Computed values

La2CoPtC in P4/mmm, on the lattice of La2CoAuC
functional: GGA-PBEsol
stiffness matrix element C33: 291.3 GPa
stiffness matrix element C44: 15.24 GPa
maximum site-projected spin moment: 0.000 μB
Poisson's ratio (Hill): 0.336
aggregate compressional wave velocity VP: 4.052 km s⁻¹
isotropic aggregate VS: 2.013 km s⁻¹